DFT results

| Crystal | System | Theory | Remark | Result |
|---|---|---|---|---|
| underdense amorphous InGaZnO$_4$ of density 4.75 g/cm³ | Ga atom (bonded to 4 O at 1.80 to 1.88 Å) (the higher in coupling of 2 such), defect-free, quenched sample 4 | r²SCAN with semicore states | such values missed their lab check; a learned potential made the glass | ⁷¹Ga NMR quadrupolar coupling parameter C_Q -17.0 MHz |
| amorphous Ga$_2$O$_3$ | Ga atom (bonded to 4 O; to 5 O without the defect; 2.48 Å from the defect) at an O vacancy (charge 0; the missing O was bonded to 3 Ga; nearest metals Ga at 1.5 Å, Ga at 1.6 Å, Ga at 2.5 Å, Ga at 3.3 Å and Ga at 3.3 Å) | HSE06 on r²SCAN geometries | such values missed their lab check; a learned potential made the glass; the sign means little, as η is near 1 | ⁷¹Ga NMR quadrupolar coupling parameter C_Q -18.7 MHz |
| amorphous In-Ga-Zn oxide (In:Ga:Zn = 10:1:1) | Ga atom (bonded to 4 O; 3.70 Å from the defect) at interstitial H (charge -1; as H on metal; nearest metals In at 1.8 Å, In at 2.1 Å, In at 2.9 Å, In at 2.9 Å and In at 3.2 Å) | HSE06 on r²SCAN geometries | such values missed their lab check; a learned potential made the glass; usually not the lowest form at this charge | ⁷¹Ga NMR quadrupolar coupling parameter C_Q -10.3 MHz |
| amorphous multicomponent oxide with In, Ga and Zn cations in a mole ratio of 1:2:1 | Ga atom (with a share of the trapped electrons; neighbours O at 1.87, 1.88 and 1.93 Å; nearest metal In at 2.56 Å; 4.06 Å from the defect) at interstitial H (charge -1; as a hydroxyl; nearest metals Zn at 2.3 Å, Ga at 2.4 Å, Zn at 2.9 Å, In at 2.9 Å and Ga at 3.0 Å) | DFT (r2SCAN) | such values missed their lab check; a learned potential made the glass; metals trap two of the electrons, and in HSE06 such forms are almost never as stable as charge +1; includes a lasting rearrangement of the glass | ⁷¹Ga NMR quadrupolar coupling parameter C_Q -17.9 MHz; asymmetry parameter η of the electric field gradient tensor 0.89 |
| amorphous In-Ga-O with In:Ga = 3:1 | Ga atom (bonded to 4 O; 3.15 Å from the defect) at interstitial H (charge -1; as a hydroxyl; nearest metals In at 2.6 Å, Ga at 2.8 Å, Ga at 2.8 Å, In at 2.9 Å and Ga at 3.0 Å) | HSE06 on r²SCAN geometries | such values missed their lab check; a learned potential made the glass; it may ionize in a larger cell; metals trap two of the electrons, and in HSE06 such forms are almost never as stable as charge +1 | ⁷¹Ga NMR quadrupolar coupling parameter C_Q 23.2 MHz |
| amorphous multicomponent oxide with In, Ga and Zn cations in a mole ratio of 1:3:2 | Ga atom (bonded to 4 O at 1.81 to 1.90 Å) (the higher in coupling of 2 such), defect-free, quenched sample 7 | r²SCAN with semicore states | such values missed their lab check; a learned potential made the glass | ⁷¹Ga NMR quadrupolar coupling parameter C_Q 21.3 MHz |
| amorphous multicomponent oxide with In, Ga and Zn cations in a mole ratio of 2:1:1 | Ga atom (bonded to 4 O; 3.01 Å from the defect) at an O vacancy holding two H (charge +2; as one H on metal and a hydroxyl; the missing O was bonded to 1 In, 1 Ga and 1 Zn; nearest metals Ga at 1.8 Å, Zn at 2.1 Å, In at 2.1 Å, Ga at 3.0 Å and Zn at 3.6 Å) | HSE06 on r²SCAN geometries | such values missed their lab check; a learned potential made the glass; includes a lasting rearrangement of the glass | ⁷¹Ga NMR quadrupolar coupling parameter C_Q 25.5 MHz |
| amorphous Ga-Zn-O with Ga:Zn = 5:1 | Ga atom (bonded to 5 O at 1.89 to 1.97 Å) (the higher in coupling of 2 such), defect-free, quenched sample 1 | HSE06 on r²SCAN geometries | such values missed their lab check; a learned potential made the glass | ⁷¹Ga NMR quadrupolar coupling parameter C_Q 14.0 MHz |